Relaxed structures from a DFT study of Hf on In's site in InAlP2 (P-4m2)

They can include metastable forms and reference structures, such as a clean host or a free molecule. Learned potentials proposed many of the starting structures, and made any amorphous part.

A periodic cell (Al12HfIn11P24, charge +1), relaxed in r2SCAN with forces of up to 0.20 eV/Å left:
48
Lattice="-4.0164 -8.0328 -5.6938 4.0164 -8.0328 5.6938 -8.0328 4.0164 5.6938" pbc="T T T"
Al -6.063 -6.029 -2.827
P -2.012 -12.049 -1.554
P -6.027 -8.037 -1.554
P -6.046 -4.018 -1.555
P -2.03 -4.027 -1.558
P -2.01 -8.039 -1.549
In -4.018 -12.037 0.001
In -4.019 -8.031 0.006
In -8.025 -4.016 0.031
In -4.035 -4.026 0.003
Hf -0.007 -0.002 0.01
P -0.012 -14.068 1.543
P 0.008 -6.021 1.547
P -4.022 -2.015 1.546
P -0.001 -2.003 1.539
P -4.016 -10.04 1.557
P 0 -10.048 1.552
P -8.025 -6.033 1.553
P -4.009 -6.025 1.552
P -8.032 -1.996 1.55
Al -6.026 -10.011 2.829
Al -2.009 -10.044 2.846
Al -6.012 -6.019 2.843
Al -2 -6.016 2.839
Al -6.025 -2.015 2.844
Al -10.013 -6.024 2.857
Al -10.021 -2.019 2.858
Al -2.036 -2.01 2.86
P -6.058 -12.045 4.148
P -6.006 -8.026 4.135
P -1.985 -8.03 4.123
P 2.037 -8.037 4.136
P -6.024 -4.018 4.135
P -2 -4.016 4.137
P -6.02 -0.005 4.129
In -8.02 -8.012 5.66
In -3.992 -8.032 5.681
In -0.013 -8.033 5.715
In -8.024 -4.02 5.69
In -4.015 -4.011 5.68
In -8.036 -0.026 5.655
In -4.017 0.002 5.688
P -4.016 -6.024 7.227
P -0.011 -6.012 7.244
P -4.01 -2.003 7.233
Al -6.017 -6.059 8.514
Al -2.023 -6.046 8.523
Al -6.01 -1.981 8.514

A periodic cell (Al12HfIn11P24, charge -1, atomic moments summing to 0.8 μB), relaxed in r2SCAN with forces of up to 0.12 eV/Å left:
48
Lattice="-4.0164 -8.0328 -5.6938 4.0164 -8.0328 5.6938 -8.0328 4.0164 5.6938" pbc="T T T"
Hf -4.02 -8.036 -5.678
Al -1.994 -10.04 -2.821
Al -6.021 -6.032 -2.841
Al -1.995 -6.024 -2.817
P -1.996 -12.068 -1.556
P -6.015 -4.013 -1.56
P -6.027 -8.035 -1.547
P -1.994 -8.034 -1.532
P -1.988 -4.003 -1.546
In 0.001 -12.07 0.025
In -4.013 -8.031 0.001
In 0.014 -8.037 0.019
In -8.052 -4.007 -0.031
In -4.007 -4.005 -0.009
In 0.014 -3.999 0.027
P -4.011 -10.046 1.544
P -8.042 -6.012 1.544
P -4.017 -6.016 1.546
P -8.046 -2.009 1.549
P 0.015 -14.093 1.579
P 0.001 -10.039 1.557
P 0.005 -6.032 1.558
P -4.015 -1.999 1.555
P 0.018 -1.978 1.582
Al -6.035 -10.038 2.82
Al -2.007 -10.041 2.839
Al -6.033 -6.024 2.833
Al -2.008 -6.032 2.84
Al -6.034 -2.006 2.83
Al -2.007 -2.003 2.851
P -6.069 -12.044 4.11
P -6.044 -8.036 4.12
P -2.029 -8.037 4.13
P 2.041 -8.041 4.127
P -6.033 -4.016 4.123
P -2.006 -4.024 4.13
P -6.033 0.004 4.119
In -4.036 -8.043 5.677
In 0.003 -8.033 5.667
In -4.021 -4.019 5.674
In 0.008 -4.024 5.684
In -4.03 0.012 5.683
P -4.021 -6.03 7.22
P 0.007 -6.031 7.244
P -4.023 -2.004 7.22
Al -6.012 -6.028 8.532
Al -2.018 -6.026 8.515
Al -6.012 -2.015 8.535

A periodic cell (Al12HfIn11P24, charge -3), relaxed in r2SCAN with forces of up to 0.16 eV/Å left:
48
Lattice="-4.0164 -8.0328 -5.6938 4.0164 -8.0328 5.6938 -8.0328 4.0164 5.6938" pbc="T T T"
Al -6.002 -6.044 -2.852
Al -1.987 -10.039 -2.804
Al -1.995 -6.022 -2.793
P -1.992 -12.078 -1.564
P -5.986 -4.016 -1.573
P -6.028 -8.037 -1.544
P -1.985 -8.037 -1.513
P -1.963 -3.983 -1.538
In -8.064 -3.992 -0.077
In -4.013 -8.037 0.004
In 0.019 -8.042 0.038
In -3.99 -4.004 -0.019
Hf -0.005 -0.01 0.011
In -0.013 -12.105 0.075
In 0.028 -3.961 0.074
P -4.014 -10.055 1.546
P -8.045 -5.995 1.54
P -4.026 -6.016 1.546
P 0.036 -14.164 1.599
P 0.01 -10.026 1.573
P 0.001 -6.04 1.562
P -8.054 -2.013 1.556
P -4.014 -1.993 1.552
P 0.036 -1.924 1.612
Al -6.043 -10.04 2.823
Al -2.006 -10.036 2.834
Al -6.046 -6.028 2.834
Al -2.015 -6.048 2.835
Al -6.036 -2 2.821
Al -2 -1.995 2.837
P -6.109 -12.049 4.084
P -6.068 -8.038 4.115
P -2.068 -8.043 4.129
P 2.075 -8.024 4.125
P -6.039 -4.014 4.115
P -2.011 -4.03 4.112
P -6.035 0.008 4.111
In 0.01 -8.029 5.628
In -4.065 -8.05 5.678
In -4.024 -4.02 5.666
In 0.008 -4.031 5.67
In -4.034 0.023 5.681
P -4.024 -6.03 7.213
P 0.015 -6.037 7.243
P -4.027 -2.003 7.211
Al -5.999 -6.005 8.549
Al -2.015 -6.027 8.505
Al -6.015 -2.02 8.534

A periodic cell (Al12HfIn11P24, charge -2, atomic moments summing to 0.6 μB), relaxed in r2SCAN with forces of up to 0.15 eV/Å left:
48
Lattice="-4.0164 -8.0328 -5.6938 4.0164 -8.0328 5.6938 -8.0328 4.0164 5.6938" pbc="T T T"
Hf -4.019 -8.036 -5.673
Al -1.988 -10.035 -2.809
Al -6.013 -6.038 -2.844
Al -1.987 -6.022 -2.807
P -1.99 -12.076 -1.557
P -6.01 -4.013 -1.559
P -6.029 -8.032 -1.54
P -1.991 -8.031 -1.522
P -1.982 -3.994 -1.541
In -0.001 -12.085 0.035
In -4.013 -8.034 0.007
In 0.016 -8.037 0.026
In -8.066 -4.006 -0.044
In -4.004 -4.001 -0.007
In 0.015 -3.984 0.04
P -4.01 -10.052 1.548
P -8.047 -6.007 1.545
P -8.05 -2.012 1.546
P 0.028 -14.105 1.596
P 0 -10.042 1.558
P -4.019 -6.015 1.551
P 0.003 -6.03 1.558
P -4.011 -1.992 1.557
P 0.028 -1.963 1.601
Al -6.043 -10.044 2.817
Al -2.007 -10.042 2.841
Al -6.04 -6.024 2.832
Al -2.009 -6.035 2.84
Al -6.037 -2.003 2.825
Al -2.002 -1.994 2.849
P -6.086 -12.049 4.094
P -6.056 -8.04 4.111
P -2.034 -8.039 4.132
P 2.058 -8.043 4.117
P -6.037 -4.014 4.118
P -2.004 -4.024 4.124
P -6.041 0.008 4.114
In -4.046 -8.046 5.671
In 0.016 -8.031 5.654
In -4.022 -4.019 5.667
In 0.01 -4.027 5.682
In -4.037 0.017 5.682
P -4.024 -6.03 7.21
P 0.015 -6.035 7.243
P -4.028 -2.004 7.214
Al -6.007 -6.026 8.529
Al -2.02 -6.026 8.505
Al -6.01 -2.022 8.534

A periodic cell (Al12HfIn11P24, charge -2, atomic moments summing to 1.2 μB), relaxed in r2SCAN with forces of up to 0.14 eV/Å left:
48
Lattice="-4.0164 -8.0328 -5.6938 4.0164 -8.0328 5.6938 -8.0328 4.0164 5.6938" pbc="T T T"
Hf -4.01 -8.042 -5.686
Al -2.01 -10.05 -2.813
Al -6.01 -6.018 -2.838
Al -2.012 -6.006 -2.813
P -1.991 -12.077 -1.558
P -6.036 -8.03 -1.543
P -1.989 -8.029 -1.536
P -6.03 -4.006 -1.54
P -1.992 -3.991 -1.54
In 0 -12.112 0.031
In -4.011 -8.025 -0.008
In 0.009 -8.038 0.023
In -8.086 -4.001 -0.028
In -4.011 -3.999 -0.004
In 0.009 -3.962 0.034
P 0 -10.056 1.541
P -4.001 -10.04 1.534
P -0.002 -6.016 1.543
P 0.012 -14.114 1.59
P -8.052 -6.008 1.553
P -4.022 -6.017 1.552
P -8.053 -2.003 1.557
P -4.014 -1.996 1.564
P 0.009 -1.965 1.598
Al -6.021 -10.049 2.815
Al -2.001 -10.046 2.837
Al -6.042 -6.027 2.837
Al -2.006 -6.031 2.839
Al -6.037 -1.999 2.834
Al -2.002 -2.008 2.862
P -6.071 -12.049 4.091
P -6.041 -8.044 4.116
P -2.013 -8.04 4.126
P 2.061 -8.04 4.108
P -6.032 -4.015 4.126
P -2.01 -4.03 4.141
P -6.037 0.013 4.118
In -4.028 -8.048 5.67
In 0.043 -8.039 5.653
In -4.023 -4.022 5.687
In 0.017 -4.028 5.683
In -4.036 0.018 5.687
P -4.019 -6.042 7.218
P 0.023 -6.042 7.233
P -4.02 -1.999 7.22
Al -6.02 -6.022 8.523
Al -1.999 -6.02 8.502
Al -6.025 -2.023 8.526

A periodic cell (Al12HfIn11P24, atomic moments summing to 0.5 μB), relaxed in r2SCAN with forces of up to 0.20 eV/Å left:
48
Lattice="-4.0164 -8.0328 -5.6938 4.0164 -8.0328 5.6938 -8.0328 4.0164 5.6938" pbc="T T T"
Al -2.008 -10.038 -2.836
Al -6.024 -6.037 -2.844
Al -2.008 -6.032 -2.831
P -2.009 -12.051 -1.558
P -6.019 -4.021 -1.564
P -2.006 -4.02 -1.554
P -6.028 -8.035 -1.549
P -2.003 -8.039 -1.545
In -0.002 -12.056 0.015
In -4.014 -8.027 -0.002
In -8.014 -4.013 0.011
In -4.013 -4.016 -0.004
In 0.001 -4.01 0.02
P 0.004 -14.106 1.534
P -4.011 -10.039 1.543
P 0.002 -6.035 1.549
P -0.004 -1.963 1.54
P 0 -10.038 1.552
P -8.035 -6.025 1.554
P -4.018 -6.021 1.551
P -8.036 -2.001 1.555
P -4.02 -2.014 1.558
Al -6.017 -10.011 2.829
Al -2.005 -10.042 2.843
Al -6.026 -6.023 2.848
Al -2.005 -6.03 2.841
Al -6.029 -2.006 2.851
Al -2.009 -2.008 2.856
P -6.014 -12.043 4.116
P -6.028 -8.024 4.137
P -2.013 -8.036 4.131
P 1.999 -8.035 4.12
P -6.026 -4.016 4.137
P -2.007 -4.023 4.132
P -6.03 0 4.137
In -4.019 -8.035 5.686
In -0.018 -8.04 5.703
In -8.027 -4.023 5.699
In -4.016 -4.012 5.687
In -0.001 -4.015 5.686
In -4.021 0.008 5.689
P -4.014 -6.025 7.234
P 0.003 -6.023 7.241
P -4.012 -2 7.237
Al -6.021 -6.051 8.526
Al -2.008 -6.044 8.527
Al -6.021 -1.989 8.526
Hf -4.016 -4.019 11.332

A periodic cell (Al24HfIn23P48, charge +1), relaxed in r2SCAN:
96
Lattice="0 8.0328 11.3876 8.0328 -12.0491 0 8.0328 12.0491 0" pbc="T T T"
In 4.024 -4.025 0
In 12.041 -4.024 -0.001
In 4.029 0.001 0.021
In 8.032 0.002 0.004
In 12.036 0 0.022
In 4.024 4.021 -0.001
In 12.044 4.023 -0.001
Hf 8.03 12.047 0.012
P 8.034 -10.074 1.546
P 8.034 -6.046 1.546
P 4.019 -2.015 1.549
P 8.031 -2.015 1.544
P 12.043 -2.016 1.549
P 8.033 2.017 1.549
P 4.016 6.022 1.55
P 8.029 10.068 1.543
P 4.021 2.014 1.552
P 12.046 2.015 1.551
P 8.031 6.042 1.55
P 12.048 6.022 1.552
Al 6.022 -6.032 2.842
Al 10.041 -6.032 2.843
Al 6.029 -2.01 2.847
Al 10.031 -2.012 2.847
Al 6.02 6.03 2.847
Al 10.04 6.029 2.846
Al 2.036 2.001 2.868
Al 6.029 2.013 2.853
Al 10.034 2.012 2.853
Al 14.029 2 2.866
Al 5.994 10.041 2.864
Al 10.066 10.046 2.864
P 6.026 -4.022 4.133
P 10.042 -4.024 4.135
P 6.024 -0.001 4.138
P 10.042 -0.003 4.138
P 2.009 4.013 4.141
P 6.026 4.025 4.143
P 10.04 4.023 4.142
P 14.059 4.012 4.139
P 6.026 8.034 4.145
P 10.038 8.038 4.141
P 2.012 -0.002 4.158
P 14.054 -0.007 4.153
In 8.033 -4.016 5.68
In 4.029 0.001 5.703
In 8.032 0.009 5.684
In 12.037 0.003 5.7
In 4.018 4.013 5.694
In 8.033 4.018 5.697
In 12.048 4.012 5.692
In 4.011 8.032 5.692
In 8.033 8.033 5.699
In 12.054 8.035 5.686
In 8.031 12.048 5.706
In 8.033 16.055 5.689
P 8.031 -6.026 7.229
P 8.033 -2.007 7.229
P 4.016 2.009 7.246
P 8.031 2.006 7.242
P 12.049 2.009 7.246
P 4.009 6.026 7.247
P 8.031 6.026 7.246
P 12.052 6.029 7.24
P 4.014 10.037 7.247
P 8.032 10.037 7.248
P 12.053 10.032 7.247
P 8.032 14.059 7.245
Al 6.032 -1.984 8.521
Al 10.033 -1.983 8.521
Al 6.024 2.012 8.537
Al 10.037 2.014 8.534
Al 1.997 5.999 8.524
Al 6.02 6.019 8.541
Al 10.04 6.021 8.539
Al 14.062 6 8.521
Al 6.022 10.043 8.543
Al 10.041 10.043 8.542
Al 6.022 14.053 8.537
Al 10.04 14.052 8.538
P 6.018 0.001 9.834
P 10.052 0.003 9.831
P 2.017 4.012 9.835
P 6.025 4.013 9.836
P 10.042 4.015 9.833
P 14.049 4.015 9.833
P 1.963 8.034 9.846
P 6.013 8.031 9.834
P 10.053 8.032 9.834
P 14.102 8.033 9.844
P 6.026 12.05 9.835
P 10.042 12.049 9.836
In 8.036 0.009 11.357
In 8.034 4.007 11.384
In 8.033 12.058 11.386
In 8.033 16.051 11.358

A periodic cell (Al24HfIn23P48, charge -1, atomic moments summing to 0.9 μB), relaxed in r2SCAN:
96
Lattice="0 8.0328 11.3876 8.0328 -12.0491 0 8.0328 12.0491 0" pbc="T T T"
In 8.06 -8.062 0.034
In 4.012 -4.013 0.001
In 8.033 -4.019 0.012
In 12.06 -4.012 0.005
In 8.036 0.004 0.004
In 12.081 0.004 0.009
In 4.013 4.013 0
In 8.03 4.021 0.006
In 12.059 4.013 0.003
In 8.053 8.058 0.034
P 8.04 -10.098 1.551
P 8.028 -6.02 1.565
P 4.009 -2.008 1.552
P 8.032 -2.007 1.555
P 12.056 -2.009 1.563
P 4.012 2.01 1.555
P 8.034 2.012 1.555
P 12.061 2.012 1.563
P 4.013 6.021 1.551
P 8.025 6.016 1.562
P 12.045 6.025 1.551
P 8.029 10.086 1.565
Al 6.016 -2.01 2.847
Al 6.02 2.01 2.847
Al 10.047 2.008 2.846
Al 6.018 -6.017 2.854
Al 10.04 -6.02 2.855
Al 10.045 -2.005 2.851
Al 1.998 2.019 2.855
Al 14.08 2.016 2.858
Al 6.018 6.016 2.854
Al 10.037 6.021 2.852
Al 6.035 10.035 2.869
Al 10.031 10.034 2.858
P 6.024 -4.013 4.149
P 10.045 -4.012 4.148
P 2.01 0.001 4.148
P 6.029 0 4.142
P 10.047 0.005 4.144
P 14.058 0.005 4.146
P 6.027 4.011 4.147
P 10.042 4.012 4.144
P 2.018 4.022 4.151
P 14.058 4.027 4.152
P 6.02 8.019 4.153
P 10.046 8.026 4.151
In 8.035 -4.014 5.698
In 4.015 0.006 5.694
In 8.04 0.002 5.696
In 12.061 0.006 5.695
In 0.006 4.02 5.697
In 4.023 4.019 5.707
In 8.035 4.018 5.698
In 12.05 4.018 5.696
In 4.019 8.024 5.706
In 8.034 8.028 5.697
In 12.051 8.033 5.71
In 8.033 12.051 5.695
P 8.034 -6.027 7.243
P 8.036 -2.003 7.242
P 8.033 2.011 7.25
P 12.038 6.016 7.246
P 4.018 10.047 7.238
P 8.034 10.038 7.248
P 12.048 10.052 7.245
P 8.033 14.057 7.248
P 4.022 2.004 7.255
P 12.05 2.012 7.25
P 4.014 6.018 7.257
P 8.032 6.022 7.256
Al 6.025 -1.994 8.536
Al 10.049 -2.01 8.543
Al 10.042 2.005 8.548
Al 6.02 6.026 8.548
Al 14.051 6.009 8.529
Al 6.02 10.041 8.539
Al 10.043 10.04 8.546
Al 6.025 14.061 8.549
Al 10.04 14.061 8.548
Al 6.028 2.006 8.555
Al 2.008 6.026 8.551
Al 10.04 6.025 8.553
P 6.042 0.001 9.85
P 10.044 0 9.83
P 2.007 4.014 9.835
P 6.03 4.018 9.842
P 10.043 4.015 9.845
P 14.072 4.014 9.846
P 1.965 8.037 9.837
P 6.021 8.036 9.839
P 10.054 8.034 9.845
P 14.07 8.03 9.794
P 6.028 12.047 9.836
P 10.043 12.049 9.842
In 3.986 8.037 11.38
Hf 16.029 8.022 11.372

A periodic cell (Al24HfIn23P48, atomic moments summing to 0.5 μB), relaxed in r2SCAN:
96
Lattice="0 8.0328 11.3876 8.0328 -12.0491 0 8.0328 12.0491 0" pbc="T T T"
In 4.016 -4.016 0.007
In 8.037 -4.025 0.007
In 12.052 -4.018 0.008
In 3.992 0.005 0.005
In 8.034 0 0.005
In 12.071 -0.008 0.009
Hf 16.05 0.004 0.016
In 4.017 4.014 0.007
In 8.033 4.024 0.007
In 12.052 4.015 0.007
In 8.028 8.052 0.002
P 8.062 -10.068 1.573
P 8.039 -6.045 1.552
P 4.008 -2.006 1.552
P 8.029 -2.013 1.554
P 12.048 -2.014 1.563
P 4.02 2.009 1.561
P 8.036 2.01 1.553
P 12.061 2.004 1.554
P 4.015 6.021 1.556
P 8.026 6.039 1.555
P 12.048 6.023 1.556
P 8.011 10.071 1.568
Al 6.026 -6.032 2.849
Al 10.044 2.006 2.846
Al 10.043 -6.025 2.857
Al 6.018 -2.009 2.85
Al 10.036 -2.008 2.854
Al 2.027 2.021 2.883
Al 6.028 2.008 2.853
Al 14.063 2.005 2.857
Al 6.019 6.024 2.857
Al 10.036 6.029 2.851
Al 6.012 10.025 2.88
Al 10.038 10.044 2.858
P 6.026 -4.021 4.141
P 10.038 -4.016 4.147
P 6.024 -0.001 4.145
P 10.042 0.002 4.144
P 14.058 0 4.15
P 6.028 4.016 4.15
P 10.038 4.015 4.138
P 14.062 4.013 4.148
P 10.037 8.036 4.149
P 2.017 -0.001 4.159
P 2.027 4.028 4.166
P 6.014 8.018 4.167
In 8.03 -4.017 5.699
In 4.023 -0.002 5.707
In 8.033 0.007 5.694
In 12.052 0.007 5.693
In 0.006 4.009 5.697
In 4.028 4.025 5.715
In 8.036 4.017 5.701
In 12.046 4.008 5.687
In 4.007 8.026 5.709
In 8.03 8.031 5.703
In 12.051 8.031 5.695
In 8.034 12.048 5.702
P 8.034 -6.033 7.238
P 8.037 -2.001 7.237
P 8.033 2.01 7.25
P 12.048 2.009 7.246
P 12.04 6.015 7.232
P 4.026 10.05 7.236
P 12.053 10.033 7.249
P 4.018 2.007 7.255
P 4.011 6.027 7.268
P 8.03 6.024 7.255
P 8.035 10.038 7.253
P 8.033 14.054 7.251
Al 6.03 -2.007 8.535
Al 10.053 -1.996 8.523
Al 10.041 2.011 8.544
Al 10.041 6.021 8.545
Al 14.048 6.005 8.517
Al 6.023 10.044 8.546
Al 10.045 10.041 8.549
Al 6.021 14.054 8.545
Al 10.039 14.059 8.55
Al 6.026 2.003 8.55
Al 1.999 6.022 8.551
Al 6.021 6.023 8.555
P 6.027 -0.01 9.843
P 10.052 0.002 9.831
P 2.006 4.018 9.847
P 6.028 4.011 9.845
P 10.045 4.016 9.842
P 14.053 4.014 9.833
P 1.959 8.048 9.833
P 6.011 8.036 9.844
P 10.057 8.03 9.843
P 14.094 8.016 9.816
P 6.026 12.048 9.842
P 10.044 12.05 9.843
In 8.046 -0.02 11.384

A periodic cell (Al12HfIn11P24, charge +1), relaxed in HSE06:
48
Lattice="-4.0164 -8.0328 -5.6938 4.0164 -8.0328 5.6938 -8.0328 4.0164 5.6938" pbc="T T T"
Al -6.061 -6.031 -2.832
P -2.016 -12.045 -1.551
P -2.027 -4.029 -1.554
P -6.023 -8.035 -1.548
P -2.008 -8.039 -1.547
P -6.047 -4.02 -1.55
In -4.022 -12.038 -0.001
In -4.015 -8.03 0.004
In -8.035 -4.015 0.024
In -4.032 -4.026 -0.001
Hf -0.008 -0.003 0.01
P -0.01 -14.08 1.538
P 0.002 -10.056 1.546
P -8.023 -6.03 1.545
P -4.01 -6.025 1.546
P 0.009 -6.014 1.541
P -8.03 -1.998 1.542
P -4.022 -2.016 1.54
P 0 -1.991 1.533
P -4.018 -10.039 1.55
Al -6.026 -10.014 2.833
Al -2.009 -10.045 2.846
Al -6.013 -6.019 2.846
Al -2 -6.018 2.842
Al -6.024 -2.013 2.846
Al -10.013 -6.021 2.853
Al -10.019 -2.021 2.855
Al -2.034 -2.006 2.855
P -6.009 -8.026 4.142
P -1.983 -8.032 4.134
P 2.049 -8.036 4.141
P -6.027 -4.016 4.143
P -2.004 -4.012 4.137
P -6.02 -0.004 4.139
P -6.073 -12.047 4.153
In -8.025 -8.024 5.66
In -3.995 -8.03 5.683
In 0 -8.034 5.712
In -8.027 -4.02 5.695
In -4.015 -4.014 5.68
In -8.036 -0.013 5.657
In -4.015 0 5.691
P -4.016 -6.021 7.228
P -0.013 -6.014 7.237
P -4.009 -2.01 7.23
Al -6.016 -6.058 8.519
Al -2.021 -6.046 8.527
Al -6.01 -1.981 8.518

A periodic cell (Al12HfIn11P24, charge -1, net moment 2 μB), relaxed in HSE06:
48
Lattice="-4.0164 -8.0328 -5.6938 4.0164 -8.0328 5.6938 -8.0328 4.0164 5.6938" pbc="T T T"
Hf -4.021 -8.036 -5.68
Al -6.018 -6.033 -2.852
Al -1.992 -6.022 -2.823
P -2 -12.063 -1.553
P -6.02 -4.017 -1.553
P -6.02 -8.03 -1.545
P -1.998 -8.033 -1.539
P -1.983 -4.004 -1.542
In -0.006 -12.084 0.022
In -4.008 -8.032 0
In 0.004 -8.037 0.016
In -8.062 -4.005 -0.035
In -4.003 -4.01 -0.013
In 0.008 -3.983 0.032
P -0.001 -10.051 1.543
P -4.011 -10.044 1.541
P -8.036 -6.011 1.532
P -4.018 -6.019 1.542
P 0.005 -6.024 1.546
P -8.038 -2.009 1.541
P -4.016 -2.004 1.541
P 0.021 -14.099 1.575
P 0.013 -1.968 1.584
Al -6.034 -10.039 2.828
Al -2.005 -10.043 2.842
Al -6.033 -6.023 2.837
Al -2.008 -6.034 2.841
Al -6.029 -2 2.835
Al -2.011 -2.002 2.849
Al -10.026 -6.022 2.864
P -6.075 -12.045 4.112
P -6.045 -8.033 4.131
P -2.024 -8.038 4.144
P 2.049 -8.042 4.126
P -6.037 -4.012 4.132
P -2.008 -4.024 4.135
P -6.035 0.005 4.139
In -4.037 -8.037 5.682
In 0.018 -8.034 5.664
In -4.022 -4.021 5.675
In 0.006 -4.022 5.685
In -4.022 0.004 5.686
P -4.022 -6.024 7.223
P 0.003 -6.032 7.234
P -4.023 -2.014 7.222
Al -6.016 -6.027 8.534
Al -2.017 -6.027 8.522
Al -6.014 -2.016 8.539

A periodic cell (Al12HfIn11P24, net moment 1 μB), relaxed in HSE06:
48
Lattice="-4.0164 -8.0328 -5.6938 4.0164 -8.0328 5.6938 -8.0328 4.0164 5.6938" pbc="T T T"
Al -6.026 -6.032 -2.852
Al -2 -6.02 -2.833
P -2.014 -12.052 -1.558
P -6.025 -8.033 -1.55
P -1.999 -8.037 -1.555
P -6.022 -4.022 -1.558
P -2 -4.013 -1.546
In -0.005 -12.066 -0.006
In -8.033 -8.027 -0.004
In -4.008 -8.024 -0.01
In 0.002 -8.039 0.003
In -8.029 -4.01 -0.002
In -4.012 -4.015 -0.005
In 0.005 -4 0.009
P 0.015 -14.09 1.541
P -0.003 -10.055 1.534
P -4.008 -10.033 1.531
P -8.033 -6.021 1.543
P -4.014 -6.021 1.543
P 0.002 -6.024 1.542
P -8.031 -2.003 1.549
P -4.021 -2.011 1.549
P -0.017 -1.981 1.556
Al -6.014 -10.018 2.824
Al -2.005 -10.046 2.838
Al -10.037 -6.025 2.846
Al -6.023 -6.02 2.844
Al -2.006 -6.03 2.843
Al -6.026 -2.004 2.849
Al -2.021 -2.018 2.864
P -6.034 -12.031 4.125
P -6.025 -8.025 4.137
P -2.008 -8.04 4.135
P 2.023 -8.045 4.125
P -6.027 -4.014 4.142
P -2.017 -4.028 4.148
P -6.025 0.006 4.141
In -4.015 -8.035 5.687
In 0.002 -8.039 5.689
In -4.022 -4.021 5.696
In -0.002 -4.015 5.688
P -4.014 -6.032 7.238
P 0 -6.026 7.233
P -4.015 -2.003 7.233
Al -6.029 -6.044 8.521
Al -2.006 -6.028 8.534
Al -6.022 -2.001 8.53
Hf -4.015 -4.025 11.368

A periodic cell (Al12HfIn11P24, charge -3), relaxed in HSE06:
48
Lattice="-4.0164 -8.0328 -5.6938 4.0164 -8.0328 5.6938 -8.0328 4.0164 5.6938" pbc="T T T"
P -3.98 -6.15 -4.102
Al -6.002 -6.043 -2.863
Al -1.995 -6.02 -2.805
P -1.992 -12.074 -1.551
P -6.004 -4.019 -1.563
P -6.019 -8.03 -1.544
P -1.993 -8.033 -1.521
P -1.952 -3.99 -1.53
In -8.084 -3.991 -0.081
In -4.01 -8.038 0.004
In 0.01 -8.042 0.031
In -3.989 -4.003 -0.027
Hf -0.001 -0.023 0.003
In -0.018 -12.122 0.078
In 0.026 -3.938 0.084
P -4.011 -10.054 1.544
P -8.038 -5.993 1.523
P -4.024 -6.015 1.538
P 0.002 -6.028 1.547
P -8.048 -2.015 1.545
P -4.015 -1.996 1.538
P 0.013 -10.039 1.559
P 0.039 -1.907 1.623
Al -6.044 -10.035 2.827
Al -2.001 -10.037 2.838
Al -2.013 -6.05 2.835
Al -6.045 -6.028 2.833
Al -6.032 -1.995 2.822
Al -2.002 -1.99 2.834
Al -10.012 -6.023 2.887
P -6.12 -12.048 4.075
P -6.071 -8.033 4.132
P -2.061 -8.043 4.145
P 2.087 -8.02 4.125
P -6.041 -4.011 4.121
P -2.011 -4.029 4.115
P -6.04 0.005 4.132
In 0.027 -8.031 5.626
In -4.065 -8.044 5.686
In -4.023 -4.024 5.665
In 0.005 -4.032 5.673
In -4.026 0.015 5.683
P -4.031 -6.024 7.22
P 0.008 -6.042 7.234
P -4.03 -2.015 7.211
Al -2.018 -6.033 8.512
Al -6.017 -2.016 8.54
Al -6.003 -6.006 8.561

A periodic cell (Al12HfIn11P24, charge -2, net moment 1 μB), relaxed in HSE06:
48
Lattice="-4.0164 -8.0328 -5.6938 4.0164 -8.0328 5.6938 -8.0328 4.0164 5.6938" pbc="T T T"
Hf -4.018 -8.037 -5.675
Al -6.012 -6.038 -2.854
Al -1.986 -6.023 -2.814
P -6.02 -4.017 -1.551
P -1.995 -12.069 -1.55
P -6.022 -8.029 -1.54
P -1.997 -8.031 -1.526
P -1.975 -3.998 -1.537
In -0.007 -12.098 0.033
In -4.011 -8.035 0.006
In 0.008 -8.037 0.023
In -8.08 -4.003 -0.05
In -4.001 -4.005 -0.014
In 0.011 -3.968 0.045
P -0.001 -10.053 1.544
P -4.009 -10.049 1.545
P -8.041 -6.004 1.53
P -4.018 -6.015 1.543
P 0.005 -6.021 1.549
P -8.043 -2.014 1.538
P -4.014 -1.997 1.543
P 0.032 -14.113 1.592
P 0.025 -1.953 1.603
Al -6.042 -10.041 2.824
Al -2.004 -10.043 2.844
Al -6.038 -6.023 2.833
Al -2.008 -6.037 2.842
Al -6.033 -1.998 2.827
Al -2.005 -1.992 2.846
Al -10.019 -6.018 2.876
P -6.094 -12.049 4.09
P -6.055 -8.034 4.126
P -2.026 -8.04 4.147
P 2.067 -8.043 4.118
P -6.041 -4.011 4.125
P -2.006 -4.024 4.128
P -6.041 0.007 4.134
In -4.045 -8.041 5.677
In 0.031 -8.032 5.653
In -4.023 -4.023 5.666
In 0.007 -4.027 5.684
In -4.028 0.008 5.686
P -4.029 -6.025 7.214
P 0.008 -6.038 7.236
P -4.028 -2.017 7.215
Al -6.012 -6.026 8.535
Al -2.023 -6.029 8.512
Al -6.01 -2.021 8.541

A periodic cell (Al12HfIn11P24, charge +1), relaxed in DD-RSH-CAM with forces of up to 0.12 eV/Å left:
48
Lattice="-4.0164 -8.0328 -5.6938 4.0164 -8.0328 5.6938 -8.0328 4.0164 5.6938" pbc="T T T"
Al -6.062 -6.031 -2.832
P -2.015 -12.044 -1.557
P -6.023 -8.035 -1.554
P -2.008 -8.039 -1.554
P -6.048 -4.021 -1.556
P -2.028 -4.03 -1.56
In -4.022 -12.038 -0.001
In -4.015 -8.031 0.004
In -8.038 -4.015 0.023
In -4.032 -4.026 -0.001
Hf -0.008 -0.003 0.009
P -0.011 -14.084 1.542
P -8.023 -6.03 1.55
P 0.009 -6.014 1.547
P -8.03 -1.998 1.548
P -4.023 -2.016 1.545
P 0 -1.988 1.538
P 0.002 -10.057 1.552
P -4.018 -10.039 1.557
P -4.009 -6.025 1.553
Al -6.027 -10.015 2.835
Al -2.009 -10.045 2.847
Al -6.013 -6.019 2.846
Al -2 -6.018 2.842
Al -6.024 -2.013 2.847
Al -10.013 -6.022 2.852
Al -10.02 -2.02 2.854
Al -2.034 -2.005 2.855
P -6.078 -12.047 4.148
P -6.008 -8.026 4.136
P -1.981 -8.031 4.128
P 2.055 -8.035 4.136
P -6.028 -4.015 4.137
P -2.003 -4.011 4.131
P -6.019 -0.004 4.134
In -8.025 -8.026 5.661
In -3.994 -8.029 5.683
In 0.003 -8.033 5.71
In -8.027 -4.02 5.695
In -4.015 -4.014 5.679
In -8.037 -0.011 5.658
In -4.014 -0.001 5.691
P -4.016 -6.021 7.234
P -0.014 -6.015 7.242
P -4.009 -2.01 7.237
Al -6.016 -6.058 8.521
Al -2.022 -6.046 8.529
Al -6.01 -1.981 8.519
